Simulation summary

[LAK on r2SCAN geometries] amorphous 1:3:2 indium-gallium-zinc oxide, Ga atom (bonded to 4 O; to 5 O without the defect; 3.25 Å from the defect) at an O vacancy holding one H (charge +1; as H on metal; the missing O was bonded to 2 In, 1 Ga and 1 Zn; nearest metals In at 2.0 Å, Zn at 2.1 Å, In at 2.4 Å, Ga at 3.0 Å and Ga at 3.3 Å) (remark: such values missed their lab check; a learned potential made the glass): C_Q(⁷¹Ga) = 11.7 MHz